Calculated properties

| formula | functional | remark | κAF(300 K) [W/m-K] | thermal diffusivity κ/(ρc) at room temperature [mm²/s] |
|---|---|---|---|---|
| a-Si0.659N0.341:H (12 at.% H, 2.165 g/cc) | r2SCAN+rVV10 | a learned potential made the glass; this method failed its lab check; its conductivities tend to be low | 0.718 | 0.434 |
| a-Si16.1Al14.7Zr5O64.2 | r2SCAN+rVV10 | a learned potential made the glass; this method failed its lab check; its conductivities tend to be low | 0.930 | 0.453 |
| zirconium tantalum silicon niobium oxide glass (Zr0.57Ta0.27Si0.1Nb0.06O2.165) | r2SCAN+rVV10 | a learned potential made the glass; this method failed its lab check; its conductivities tend to be low | 0.834 | 0.358 |
| a-Ga14.2Si10.2W6.8In2.7O66.1 | r2SCAN+rVV10 | a learned potential made the glass; the cells have voids; this method failed its lab check; its conductivities tend to be low | 0.548 | 0.273 |
| a-Hf19.4Ta9.4Al3.6O67.6 | r2SCAN+rVV10 | a learned potential made the glass; this method failed its lab check; its conductivities tend to be low | 0.780 | 0.319 |
| amorphous Al60Ti40 oxide | r2SCAN+rVV10 | a learned potential made the glass; this method failed its lab check; its conductivities tend to be low | 1.38 | 0.533 |
| a-GeSe4 | r2SCAN+rVV10 | a learned potential made the glass; this method failed its lab check; its conductivities tend to be low | 0.132 | 0.105 |
| a-ITZO (In:Sn:Zn = 52:28:20) | r2SCAN+rVV10 | a learned potential made the glass; this method failed its lab check; its conductivities tend to be low | 0.782 | 0.312 |